Simulation summary

Within DD-PBE0 on HSE06 geometries, C on Al's site next to Mg on Al's site in α-Al2O3 in R-3c (charge +2, spin 1, about C1 symmetry, nucleus: O with 4 Al at 1.86 to 2.03 Å, 2.5 Å from the atom with the most spin) (remark: the sign means little, as η is near 1) is found to have a nuclear quadrupole coupling constant of ¹⁷O of 1.10 MHz.
Within HSE, the Sc–Y complex (Sc_Hf–Y_Hf) in m-HfO2 (charge -1, spin 1/2, about C1 symmetry, nucleus: O with 3 Hf at 2.04 to 2.18 Å, 2.7 Å from the atom with the most spin) (remark: this charge is never the stable one; the sign means little, as η is near 1) is found to have a nuclear quadrupole coupling constant of ¹⁷O of -1.50 MHz and an asymmetry parameter η of 0.95.
Within r2SCAN on HSE06 geometries, Co replacing Zr in monoclinic ZrO2 (charge +2, spin 5/2, about C1 symmetry, nucleus: O with 3 Zr at 2.15 to 2.23 Å, 2.93 Å from the atom with the most spin) (remark: a lower, rearranged state exists; the ground state is unsure) is found to have a nuclear quadrupole coupling constant of ¹⁷O of -11.4 MHz and an atomic spin population (Voronoi partitioning) of 0.709 electrons.